Computed values

When Cs2Ca2SbBi (space group P4mm) is calculated with HSE, the calculated smallest valence-to-conduction band gap at the same k-point is 1.973 eV, the Hill shear modulus is 9.27 GPa, the E_Hill is 23.52 GPa, the second-order elastic constant C11 is 36.68 GPa, the second-order elastic constant C12 is 4.91 GPa and the second-order elastic constant C13 is 11.11 GPa.